DFT results

| compound | symmetry | system | method | remark | calculated E_gap [eV] |
|---|---|---|---|---|---|
| Pt3NiO8 | R-3m | - | rVV10 | - | 0.51 |
| MgHgSe2 | C2/c | - | DFT (LDA) | - | 1.23 |
| Sc5Co | P-1 | - | DFT-r2SCAN | - | 0.00 |
| IrIn | C2/m | (100) surface plane, film thickness 6.5 Å | DFT-HSE06 | - | 0.00 |
| Zr2S | P-3m1 | (11-20) surface, 10.6 Å film | DFT-HSE06 | - | 0.00 |
| InSnAu4Sb2Bi4 | Pm | - | DFT-PBEsol | - | 0.00 |
| Nb2WRuO8 | Cmmm | - | DFT-HSE06 | - | 0.00 |
| Pd5Sn | Cmmm | (010) surface, 11.4 Å film | r²SCAN+SOC | - | 0.00 |
| Mn6Ge2P | P-62m | (10-10) surface plane, film thickness 10.9 Å | DFT-HSE06 | - | 0.00 |
| CuIn2PSe2 | I-4m2 | (100) surface, 4.1 Å film | DFT-r2SCAN | - | 0.71 |
| Ag2GeSSe2 | Cmc21 | - | DFT (LDA) | doubtful: the gap is so narrow that the bands may be crossed or inverted | 0.03 |
| Ag2PbBr4 | C2/m | - | HSE03 | - | 3.21 |